Computed values

- Zn₆AgRh₅ in Immm, No. 71: r2SCAN meta-GGA formation energy -0.41 eV/atom
- D011 Al₃Ni: r2SCAN meta-GGA formation energy -0.41 eV/atom [observed: formation enthalpy -150.6 kJ/mol (orthorhombic, 298 K)]
- Al₃YN₄ in Cm, No. 8: r2SCAN meta-GGA formation energy -1.44 eV/atom
- VZn₂O₄ in Imma, No. 74: r2SCAN+U formation energy -2.02 eV/atom
- NbZr₂H₆ in Immm, No. 71: r2SCAN meta-GGA formation energy -0.50 eV/atom
- defect chalcopyrite ZnGa2S4 in I-4: r2SCAN meta-GGA formation energy -0.89 eV/atom
- Cu₄Te₃S in Pmm2, No. 25: r2SCAN+rVV10 formation energy -0.10 eV/atom
- Ni6AlSn in Fm-3m: r2SCAN meta-GGA formation energy -0.24 eV/atom